DFT results

[r²SCAN+U] lithium cerium cobalt fluoride (Li2CeCoF8) in Cmmm: spacing between the uppermost valence band and the next one of like spin = 0.34 eV, ΔE to VB top of opposite spin = 0.67 eV
[r2SCAN] Cs2PuO2(OH)2 in P-1: formation enthalpy = -2.04 eV per atom